SevenNet-0 (machine-learned potential) run on MnFe3 intermetallic (#65) finished: enthalpy of formation = 0.04 eV atom⁻¹